Q: What does DFT-HSE06 give for V_O–N complex near the a-Al2O3/a-InGa3Zn2O8 interface (at a depth of 5.2 Å in amorphous Al2O3 from interface 1) (remark: one site in one model)?
A: The net spin moment (charge state 0) is 1 μB, the length of the N atom's shortest bond, to Al (charge state 0) is 1.845 Å, the intrinsic atomic orbital (IAO) charge of the N atom (charge state 0) is -0.75 e and the largest Hirshfeld spin of one atom, on N (charge state 0) is 0.76 μB.

Q: What does HSE06 on r²SCAN+rVV10 geometries give for polar orthorhombic (Pca21) ZrO2 with Lu on 12.5% of the cation sites and Ta on 12.5% of the cation sites (stress-free, single Zr24Lu4Ta4O64 special quasirandom structure, collective polarization reversal through the Pbcm intermediate with oxygen crossing the cation planes)?
A: The calculated band gap (at the transition state) is 5.1 eV.